DFT results

formula, symmetry, case, method, remark, result
Al1 Cu3, Pmmn, "randomly distributed Al_Cu substitutional defects, 6.2 defects per 100 lattice sites, i.e. 8% of the Cu sublattice", GGA-PBEsol, -, "RMS atomic displacement from lattice sites 0.07 Å; largest principal strain against the perfect crystal at equal volume (in any cell, uncertain by up to 2 points) 1.2 %"
rearranged amorphous SiO₂ with free OH groups after adsorption of 5.5 HF/nm², -, "reaction HF(g) → HF(surface, split or whole), cell area 1.45 nm²", r2SCAN+rVV10, "not checked against measurements; a rebuilt layer, which a real surface needn't reach; its edge-sharing tetrahedra may be unusually reactive; one patch of a glass that a learned potential made", "mean ΔE_rxn from zero up to this coverage -1.25 eV; avg. reaction energy, initial coverage 4.1 nm⁻², final coverage as stated -0.71 eV"
amorphous In-Ga-Zn oxide (In:Ga:Zn = 4:1:1), -, "O atom (bonded to 3 In and 1 Ga; 2.51 Å from the defect) at interstitial H (charge -1; as H on metal; nearest metals In at 1.8 Å, In at 2.1 Å, Zn at 2.2 Å, Zn at 2.8 Å and Ga at 3.0 Å)", r²SCAN, such values missed their lab check; a learned potential made the glass; the structure isn't a minimum in HSE06; usually not the lowest form at this charge, oxygen-17 quadrupolar coupling C_Q 2.47 MHz; η_Q 0.37
clean W(110), -, "HfCl4 adsorbed on a full inhibitor layer of hexanethiol (bound by HexSH → C6H13S* + ½ H2; 6.1 per nm²), less one molecule per cell,, supercell area of 1.48 nm²", r2SCAN+rVV10, the reference layer relaxed to a lower form, "shortest hafnium–hydrogen distance, from the molecule to an inhibitor 3.23 Å; precursor Hf height above the top non-hydrogen atom of the undisturbed layer 1.9 Å; Bader net charge of the adsorbate -0.07 e"
the first transition state in the aqueous cleavage of the Si-C bond of Si(OH)3-CH2SiH3 (a cluster model of SiC or SiCO) by acid hydrolysis with H3O⁺, -, "no further explicit waters, etchant at 1 mol/L, direct path with no adduct; at this point: H transfer", B3LYP-D4/C-PCM, -, Si–C_LG distance (LG: leaving group) 1.902 Å; absolute value of the imaginary frequency 1255 cm⁻¹
non-crystalline In-Ga oxide of metal composition In:Ga = 1:2, -, "In atom (with a share of the trapped electrons; neighbours O at 2.32, 2.33, 2.38, 2.43 and 2.61 Å; nearest metal In at 3.11 Å; 3.54 Å from the defect) at interstitial H (charge -1; as a hydroxyl; nearest metals Ga at 2.5 Å, In at 2.6 Å, Ga at 2.7 Å, In at 2.7 Å and In at 3.5 Å)", LAK on r2SCAN geometries, "such values missed their lab check, which had only other elements; a learned potential made the glass; metals trap two of the electrons, and in HSE06 such forms are almost never as stable as charge +1; includes a lasting rearrangement of the glass; the sign means little, as η is near 1", ¹¹⁵In C_Q -229 MHz; η_Q 0.84
"chlorine incorporated in place of oxygen in an amorphous oxide of In, Ga and Zn in the atomic ratio 5:1:3", -, "original O-site coordination: 1 Ga + 3 In at 1.88, 2.16, 2.18 and 2.23 Å, respectively", DD-PBE0, a learned potential made the glass; not checked against measurements; one site in one model, E_CBM - E(−1/+1) -0.61 eV
diamond-cubic Ge, -, "pair made of B on a lattice site and a Ge vacancy, at the measured lattice, charge 0, spin 1/2, about Cs symmetry, nucleus: Ge with 4 Ge at 2.44 to 2.47 Å, 4.11 Å from the atom with the most spin, mean of 2 alike", PBEsol on HSE06 geometries, sensitive to the k-mesh, Voronoi spin population of the atom 0.032 electrons
restructured a-Al₂O₃ with OH groups after adsorption of 7.2 HCl molecules per nm², -, "removal of one surface atom as H2O(g), cell area 1.11 nm²", HSE06//r2SCAN+rVV10, "not checked against measurements; a rebuilt layer, which a real surface needn't reach; an upper bound; one patch of a glass that a learned potential made", "minimum removal energy over the sites sampled, any ligands coming from the surface 0.91 eV"
gas-phase dissociative ionization e⁻ + CoMe2 → CoMe⁺ + CH3 + 2 e⁻, -, -, CCSD(T)//ωB97X-D3(BJ), not checked against measurements, thermodynamic threshold energy at 0 K 9.73 eV
amorphous InGaZnO₄, -, "O atom (bonded to 3 In and 1 Zn; 3.04 Å from the defect) at an O vacancy holding two H (charge 0; as two H on metals; the missing O was bonded to 2 In and 1 Zn; nearest metals In at 2.0 Å, In at 2.4 Å, Zn at 3.2 Å, Ga at 3.3 Å and Ga at 3.6 Å)", r²SCAN, such values missed their lab check; a learned potential made the glass, oxygen-17 quadrupolar coupling C_Q -1.37 MHz; η_Q 0.88
organosilicate glass (SiCOH) with one methyl group to three Si (modelled as Si30C10O55H30), -, "one CH4 molecule, at one cell's lowest site, centred 2.38 Å from the nearest atom of the undisturbed glass, closest contact H to H 2.27 Å", PBE0-D3(BJ) on r2SCAN+rVV10 geometries, not checked against measurements; the glass is a bond-switching model, "binding energy of the dissolved species in the host (free gas as zero, negative if bound) -0.28 eV"
Ge-doped wurtzite ZnO with Ge on 4.17% of cation sites and charge-compensating vacancies on 4.17% of cation sites, -, "zero external stress, random alloy modelled by one Zn₄₄Ge₂O₄₈ SQS", r2SCAN+rVV10, this method missed its lab check, in-plane optical dielectric constant (perpendicular to c) 4.26; ε_zz^∞ (z ∥ c) 4.32
"intermediate 2 of the SiH(SiH₃)₂-GeH₃ + OH⁻ reaction in water (Si–Ge scission, cluster model of SiGe)", -, "3 further explicit waters, etchant at 1 mol/L, associative path; at this point: with the bond broken and a new group on the center", B3LYP-D4/C-PCM, -, Si–Ge_LG distance (LG: leaving group) 3.097 Å; internuclear separation R(Si–O) of the new bond 1.720 Å; angle between the newly formed bond and the leaving-group bond 174 deg
CF₃/RuAl(110) adsorption system with a bare substrate, -, "coverage 1.00 per nm², reacted: split into CF (on Ru) and 2 × F (on Al and Ru), 2 C-F bonds opened", vdW-DF2, the same calculation in r2SCAN+rVV10 missed its lab check; other products may be lower, reactive adsorption energy relative to the gas-phase molecule (negative = exothermic) -4.37 eV
pristine Mo(110) after an uptake of 4.8 H atoms nm⁻², -, "recoil ejection of H from the surface, hydrogen at the very top of the slab, attached through 3 H–Mo bonds, recoiling perpendicularly outward, 0 K, 0.84 nm² cell", PBEsol on r2SCAN geometries, the same calculation in r2SCAN missed its lab check on differences between elements' cohesive energies, single-point removal energy of neutral H with no geometry optimization 3.23 eV
gaseous iPrCpH, -, name: 1-isopropylcyclopentadiene, r2SCAN-D4//ωB97X-D3(BJ), this method's mean absolute error is over its lab check's limit, vertical ionisation energy (VIE) 7.81 eV
interstitial N at the Σ7 (321)[-111] symmetric tilt grain boundary in CsCl-type NiAl, -, 3.26 solute atoms per nm², LAK + Landauer transport, the same calculation in r2SCAN missed its lab check on pure metals' clean boundaries; may not be converged, solute contribution to the specific grain boundary resistance 0.524 fΩ m²; specific resistance 1.31 fΩ m²; average reflection probability R 57.8 %; Landauer conductance divided by cross-sectional area 0.4397 ×10¹⁵ S/m²
a-InGaZnO (In:Ga:Zn = 2:1:2), -, "O atom (bonded to 3 In and 1 Zn at 2.03 to 2.32 Å), quenched, defect-free, sample ID 1", r²SCAN, "such values missed their lab check; a learned potential made the glass; the sign means little, as η is near 1", oxygen-17 quadrupolar coupling C_Q -1.84 MHz; η_Q 0.97
"Pca2_1 ZrO₂:(La,Ga) with 3.12% La and 3.12% Ga on the cation sublattice and 1.56% charge-compensating V_O on the O sublattice", -, "no applied stress, one quasirandom Zr₃₀LaGaO₆₃ supercell, single-domain homogeneous reversal by way of the T phase (P4_2/nmc)", GGA-PBEsol, the same calculation in r2SCAN+rVV10 missed its lab check; real films switch at far lower fields, "forward-switching intrinsic E_c, from the steepest gradient of the energy–polarization path 7.7 MV/cm; theoretical intrinsic coercivity from the steepest slope of the polarization-reversal path, backward 5.4 MV/cm"
an isolated pair of neutral Sc and Nb atoms, -, "lowest electronic state found, relative to the separate atoms", scalar-relativistic r2SCAN, not checked against measurements, energy relative to the separated atoms at R = 0.6 Å 860.8 eV; energy relative to the separated atoms at R = 0.7 Å 517.1 eV; energy relative to the separated atoms at R = 0.8 Å 308.8 eV; energy relative to the separated atoms at R = 0.9 Å 186.3 eV; energy relative to the separated atoms at R = 1 Å 116.7 eV; energy relative to the separated atoms at R = 1.1 Å 73.14 eV
a-InGaZnO (In:Ga:Zn = 1:3:2), -, "O atom (neighbours Ga at 1.89 Å (which has 5 O), Zn at 1.97 Å (4 O), In at 2.02 Å (4 O); 3.06 Å from the defect) at an O vacancy holding two H (charge 0; as two H on metals; the missing O was bonded to 2 In, 1 Ga and 1 Zn; nearest metals In at 1.6 Å, Ga at 1.8 Å, Zn at 2.7 Å, In at 3.3 Å and Ga at 3.8 Å)", r2SCAN ΔSCF, not checked against measurements; a learned potential made the glass; the structure isn't a minimum in HSE06; includes a lasting rearrangement of the glass, ΔE_B(O 1s) with respect to the pristine-film O average -0.43 eV
Ru(cyclo[C(CHCH3)CHCHCHCH])(dmpd) adsorbed on Ru(0001), -, "dmpd: 2,4-dimethylpentadienyl", rev-vdW-DF2, -, q_Bader(ads) -0.90 e; Δφ on adsorption at 1.59 nm² per adsorbate -1.26 eV; ω_max of the adsorbate (harmonic) 3080 cm⁻¹
clean Cu(111), -, "ordered monolayer of C6H6O (R-OH → RO* + ½ H2, R = phenyl), 3.64 × 10¹⁴ molecules/cm², 1 per cell", rev-vdW-DF2, this kind of calculation missed its lab check; such tilts were far too large, off-normal tilt of the molecular chains 41 deg